Simulation summary

[PET-MAD-S 1.6+D3(BJ) (machine-learned potential)] La2Y2TeSe3At4 (space group Cm): bulk modulus = 20 GPa
[MACE-MPA-0 (machine-learned potential)] Mn₄Mo (space group I4/m, tetragonal): bulk modulus = 113 GPa
[PET-MAD-S 1.6 (machine-learned potential)] SnZn₄GeO₈ (space group F4̄3m, cubic): bulk modulus = 173 GPa
[HSE06] Na₂KAs (space group Fm3̄m, cubic): bulk modulus = 24 GPa
[PET-OMat-S+D3(BJ) (machine-learned potential)] SnLi₂K₂Te₄ (space group C222, orthorhombic): bulk modulus = 14 GPa
[PET-MAD-S 1.6 (machine-learned potential)] AlHg₂CuS₄ (space group I4̄, tetragonal): bulk modulus = 67 GPa
[PET-OMat-S (machine-learned potential)] HfZr3N4 (space group Pm-3m): bulk modulus = 243 GPa
[PET-OMAD-S (machine-learned potential)] Sc₄PS₃ (space group Pm3̄m, cubic): bulk modulus = 106 GPa
[MACE-MPA-0 (machine-learned potential)] Pb₃SnRh₂ (space group Pn3̄m, cubic): bulk modulus = 65 GPa
[PET-OMAD-S (machine-learned potential)] ZrSnPt6 (space group Fm-3m): bulk modulus = 215 GPa
[PET-OMat-S (machine-learned potential)] RhAgCs₂Cl₆ (space group Fm3̄m, cubic): bulk modulus = 28 GPa
[PBEsol] NbTa₃K₄O₁₂ (space group Im3̄m, cubic): bulk modulus = 200 GPa
[HSE12s] CrAlCl6 (space group R-3): bulk modulus = 41 GPa
[LDA] Rh₃P₃I₅Cl (space group P31m, trigonal): bulk modulus = 45 GPa
[SevenNet-l3i5 (machine-learned potential)] Pb₂SiGe₃ (space group Imm2, orthorhombic): bulk modulus = 50 GPa
[PBEsol] Ru₃TiC (space group Pm3̄m, cubic): bulk modulus = 294 GPa
[r2SCAN] Al₂AgTi (space group P6̄m2, hexagonal): bulk modulus = 115 GPa
[HSE06] η-Ti₃N₂: bulk modulus = 236 GPa
[N12] InIrTiMg (space group F4̄3m, cubic): bulk modulus = 140 GPa
[PBEsol] NiPtIrSi₃ (space group R3m, rhombohedral): bulk modulus = 158 GPa
[PET-OMat-S (machine-learned potential)] Cd₆TeSe₅ (space group Cm, monoclinic): bulk modulus = 42 GPa
[PBEsol] YZrPtPd (space group F-43m): bulk modulus = 136 GPa
[Stillinger-Weber (force field)] Hg₄Cd₂Se₃S₃ (space group P1, triclinic): bulk modulus = 58 GPa
[PBEsol] Pd₆YSi (space group P4/mmm, tetragonal): bulk modulus = 169 GPa
[PBEsol] Ti₄CSb₂P (space group P3̄m1, trigonal): bulk modulus = 138 GPa
[PBEsol] Ag3Ga (space group Pm-3m): bulk modulus = 111 GPa
[MACE-MPA-0 (machine-learned potential)] ZrGe₂O₆ (space group P3̄1m, trigonal): bulk modulus = 190 GPa
[HSE06] SnGa₂Rh₂ (space group P3̄m1, trigonal): bulk modulus = 152 GPa
[MACE-MPA-0 (machine-learned potential)] Sr₃GeO (space group Imma, orthorhombic): bulk modulus = 48 GPa
[HISS] Al₃GaP₃Sb (space group Amm2, orthorhombic): bulk modulus = 83 GPa
[HSE06] SnAl₄Sb (space group P4/mmm, tetragonal): bulk modulus = 58 GPa
[PBEsol] Ti2ZrVGe2 (space group P-4m2): bulk modulus = 137 GPa